Calculated properties

Within r2SCAN, Co7Ag5Cu2 (P3m1) is found to have a formation energy per atom of 0.3 eV per atom.
orthorhombic FeRu3CoNi2 (Amm2) was studied in PBEsol (remark: doubtful), where its formation energy per atom equals 0.1 eV per atom.